| compound | system | functional | remark | result |
|---|---|---|---|---|
| gas-phase reaction SiCl4(NH2Me) → SiCl4 + MeNH2 | - | ωB97M(2)//PBE0-D3(BJ) | not checked against measurements | bond strength as the dissociation enthalpy at T = 298 K 22.4 kJ/mol |
| gas-phase reaction LaCp3(SMe2) → LaCp3 + Me2S | - | ωB97M(2)//PBE0-D3(BJ) | not checked against measurements | bond strength as the dissociation enthalpy at T = 298 K 72.2 kJ/mol |
| gas-phase reaction SiHF3 → SiF3 + H | - | PBE0-D3(BJ) | - | bond strength as the dissociation enthalpy at T = 298 K 398.0 kJ/mol; reaction entropy at a temperature of 298 K and a pressure of 1 bar 120 J/(mol K) |
| gas-phase reaction SiEtCl3 → SiCl3 + Et | - | ωB97M-V//PBE0-D3(BJ) | - | bond strength as the dissociation enthalpy at T = 298 K 385.1 kJ/mol; free energy change ΔG for the reaction at 298 K, 1 bar 329 kJ/mol; free energy change ΔG for the reaction at 500 K, 1 bar 289 kJ/mol; free energy change ΔG for the reaction at 700 K, 1 bar 251 kJ/mol |
| gas-phase reaction WO2(OMe)2 → WO2(OMe) + OMe | - | ωB97M(2)//PBE0-D3(BJ) | not checked against measurements | bond strength as the dissociation enthalpy at T = 298 K 445.1 kJ/mol |
| gas-phase reaction AlMe2(hmds) → AlMe2 + hmds | hmds: bis(trimethylsilyl)amido | PBE0-D3(BJ) | not checked against measurements | bond strength as the dissociation enthalpy at T = 298 K 454.2 kJ/mol; reaction entropy at a temperature of 298 K and a pressure of 1 bar 207 J/(mol K) |
| the gas-phase reaction RhCl → Rh + Cl | - | PBE0-D3(BJ) | not checked against measurements; spin-orbit coupling is treated only roughly; a ground state's spin is unsure | bond strength as the dissociation enthalpy at T = 298 K 374.1 kJ/mol; reaction entropy at a temperature of 298 K and a pressure of 1 bar 96 J/(mol K) |
| gas-phase reaction BaH2 → BaH + H | - | ωB97M(2)//PBE0-D3(BJ) | not checked against measurements | bond strength as the dissociation enthalpy at T = 298 K 231.4 kJ/mol |